Calculated properties

r²SCAN ΔSCF on r²SCAN+rVV10 geometries predicts that a Si atom (bonded to 2 Cl, and to O of the surface) of intact adsorbed SiCl2 on amorphous Al₂O₃ with a surface OH density of 7.2 nm⁻² (coverage 0.90 per nm²) (remark: its lab check passed, but had no case like this; one small patch, and a learned potential made the glass; the surface is metastable, as it has a lower form; at best metastable, as a reacted form is lower; a bond of the surface opens) has a core-level Si 2p3/2 binding energy (from the vacuum level of the adsorbate-free surface, calibrated to one measured line) of 106.62 eV. HSE06 ΔSCF on r²SCAN+rVV10 geometries gives a surface Si atom (bonded to 3 Si, and to F of the adsorbate; 0.3 Å below the adsorbate-free surface's top heavy atom) beside reacted HF (split into F (on Si) and H (on Si)) on bare Si(100) slab with p(2×2) dimer buckling (coverage 0.85 per nm²) (remark: other products may be lower) a core-level Si 2p3/2 binding energy (from the vacuum level of the adsorbate-free surface, calibrated to one measured line) of 105.61 eV and a core-level Si 2p3/2 binding-energy shift (relative to the substrate's own line) of 1.32 eV. RPBE ΔSCF on r²SCAN+rVV10 geometries gives a surface Si atom (bonded to 2 Si and 2 Ti, and to O of the adsorbate; 0.1 Å below the adsorbate-free surface's top heavy atom) beside reacted O2 (split into 2 × O (on Si and Ti)) on bare C54-TiSi2(001) (coverage 0.64 per nm²) (remark: its lab check passed, but had no case like this; the thin slab distorts; the surface is metastable, as it has a lower form; other products may be lower) a core-level Si 2p3/2 binding energy (from the Fermi level, calibrated to one measured line) of 99.84 eV and a core-level Si 2p3/2 binding-energy shift (relative to the substrate's own line) of 0.76 eV. PBEsol ΔSCF on r²SCAN+rVV10 geometries predicts that a Si atom (in C3H9Si; bonded to 3 C, and to N of the surface) of the adsorbed product of the step N-H* + SiMe3(NMe2) → N-SiMe3* + HNMe2 on aminated m-HfO₂(001) surface with bridging NH₂ and bridging OH coverages of 3.8 and 3.8 nm⁻², respectively (coverage 0.95 per nm²) (remark: its lab check passed, but had no case like this; the surface is metastable, as it has a lower form; the product may have lower forms) has a core-level Si 2p3/2 binding energy (from the vacuum level of the adsorbate-free surface, calibrated to one measured line) of 104.67 eV. PBEsol ΔSCF on r²SCAN+rVV10 geometries predicts that a surface Si atom (bonded to 4 N; 3.6 Å below the adsorbate-free surface's top heavy atom) beside reacted CF3COOH (split into C2F3O2 (on Si) and H (on N)) on Si₃N₄ (amorphous, 4.3 NH₂ + 4.3 NH per nm²) (coverage 0.86 per nm²) (remark: its lab check passed, but had no case like this; one small patch, and a learned potential made the glass; the surface is metastable, as it has a lower form; other products may be lower) has a core-level Si 2p3/2 binding energy (from the vacuum level of the adsorbate-free surface, calibrated to one measured line) of 105.39 eV and a core-level Si 2p3/2 binding-energy shift (relative to the substrate's own line) of 0.28 eV. PBEsol ΔSCF on r²SCAN+rVV10 geometries predicts that a surface Si atom (bonded to 4 Ni and Si, and to W of the adsorbate; 0.2 Å above the adsorbate-free surface's top heavy atom) beside reacted WOCl4 (split into Cl3OW (on Ni and Si) and Cl (on Si)) on clean (010) face of orthorhombic NiSi (Pnma, shortest axis b) (coverage 0.89 per nm²) (remark: its lab check passed, but had no case like this; the thin slab distorts; the surface is metastable, as it has a lower form; other products may be lower) has a core-level Si 2p3/2 binding energy (from the Fermi level, calibrated to one measured line) of 99.02 eV and a core-level Si 2p3/2 binding-energy shift (relative to the substrate's own line) of -0.74 eV. PBEsol ΔSCF on r²SCAN+rVV10 geometries predicts that a Si atom (bonded to H and N, and to 2 Ni of the surface) of intact adsorbed SiH3(NMe2) on NiAl(110) (clean surface) (coverage 1.08 per nm²) (remark: its lab check passed, but had no case like this) has a core-level Si 2p3/2 binding energy (from the Fermi level, calibrated to one measured line) of 100.69 eV. PBEsol ΔSCF on r²SCAN+rVV10 geometries predicts that a Si atom (in C5H13OSi; bonded to O and 2 C, and to O of the surface) of the adsorbed product of the step O-SiMe2(NMe2)* + iPrOH → O-SiMe2(OiPr)* + HNMe2 (earlier: SiMe2(NMe2)2 binds at O-H and loses NMe2 as HNMe2) on α-cristobalite SiO₂ (101) with silanol number α_OH = 4.9 nm⁻² (single silanols) (coverage 0.61 per nm²) (remark: its lab check passed, but had no case like this; the product may have lower forms) has a core-level Si 2p3/2 binding energy (from the vacuum level of the adsorbate-free surface, calibrated to one measured line) of 107.46 eV and a core-level Si 2p3/2 binding-energy shift (relative to the substrate's own line) of -0.94 eV. r²SCAN ΔSCF on r²SCAN+rVV10 geometries gives a Si atom (in C2H6Si; bonded to 2 C, and to 2 O of the surface) of the adsorbed product of the step O-H* + O-SiMe2(NMe2)* → (O)2SiMe2* + HNMe2 (earlier: SiMe2(NMe2)2 binds at O-H and loses NMe2 as HNMe2) on amorphous InGaZnO₄ with a surface OH density of 6.9 nm⁻² (coverage 0.86 per nm²) (remark: its lab check passed, but had no case like this; one small patch, and a learned potential made the glass; the surface is metastable, as it has a lower form; the product may have lower forms) a core-level Si 2p3/2 binding energy (from the vacuum level of the adsorbate-free surface, calibrated to one measured line) of 105.56 eV. PBEsol ΔSCF on r²SCAN+rVV10 geometries predicts that a Si atom (bonded to H, and to 3 Mo of the surface) of intact adsorbed Si2H6 on adsorbate-free Mo (110) facet (coverage 0.89 per nm²) (remark: its lab check passed, but had no case like this; partly dissociated, with a bond stretched by over 18%; at best metastable, as a reacted form is lower) has a core-level Si 2p3/2 binding energy (from the Fermi level, calibrated to one measured line) of 99.95 eV. r²SCAN ΔSCF on r²SCAN+rVV10 geometries gives a Si atom (bonded to 3 C and N) of intact adsorbed SiMe3(NMe2) on bare AlN(10-10) (coverage 1.08 per nm²) (remark: its lab check passed, but had no case like this; at best metastable, as a reacted form is lower) a core-level Si 2p3/2 binding energy (from the vacuum level of the adsorbate-free surface, calibrated to one measured line) of 106.15 eV. r²SCAN ΔSCF on r²SCAN+rVV10 geometries gives a Si atom (in H3NSi3; bonded to H and N, and to 2 Ir of the surface; one of 2 alike) of reacted trisilylamine (split into H3NSi3 (on Ir) and 6 × H (on Ir)) on adsorbate-free Ir (111) facet (coverage 0.98 per nm²) (remark: its lab check passed, but had no case like this; other products may be lower) a core-level Si 2p3/2 binding energy (from the Fermi level, calibrated to one measured line) of 100.19 eV. RPBE ΔSCF on r²SCAN+rVV10 geometries gives a surface Si atom (bonded to 3 Co and 2 Si, and to Cl of the adsorbate; level with the adsorbate-free surface's top heavy atom) beside reacted GeCl4 (split into Cl3Ge (on Co and Si) and Cl (on Co and Si)) on CoSi₂(111) (bare, Si-Co-Si termination) (coverage 0.91 per nm²) (remark: its lab check passed, but had no case like this; other products may be lower) a core-level Si 2p3/2 binding energy (from the Fermi level, calibrated to one measured line) of 99.81 eV and a core-level Si 2p3/2 binding-energy shift (relative to the substrate's own line) of 0.32 eV. PBEsol ΔSCF on r²SCAN+rVV10 geometries gives a Si atom (in C3H9Si; bonded to 3 C, and to S of the surface) of the adsorbed product of the step S-H* + SiMe3(NMe2) → S-SiMe3* + HNMe2 on zinc-blende ZnS(110), with one H2S for each top Zn, a third of them split into SH and H (coverage 0.82 per nm²) (remark: its lab check passed, but had no case like this; the surface is metastable, as it has a lower form; the product may have lower forms) a core-level Si 2p3/2 binding energy (from the vacuum level of the adsorbate-free surface, calibrated to one measured line) of 105.82 eV. HSE06 ΔSCF on r²SCAN+rVV10 geometries gives a Si atom (in ClH2Si; bonded to 2 H and Cl, and to N of the surface) of reacted SiH2Cl2 (split into ClH2Si (on Ga and N) and Cl (on Ga)) on GaN(10-10) (clean surface) (coverage 1.01 per nm²) (remark: its lab check passed, but had no case like this; other products may be lower) a core-level Si 2p3/2 binding energy (from the vacuum level of the adsorbate-free surface, calibrated to one measured line) of 106.83 eV. r²SCAN ΔSCF on r²SCAN+rVV10 geometries gives a Si atom (in ClSi; bonded to Cl, and to 2 Ru and Al of the surface) of reacted SiCl2 (split into ClSi (on Al and Ru) and Cl (on Al and Ru)) on RuAl(110) (clean surface) (coverage 1.00 per nm²) (remark: its lab check passed, but had no case like this; other products may be lower) a core-level Si 2p3/2 binding energy (from the Fermi level, calibrated to one measured line) of 99.63 eV.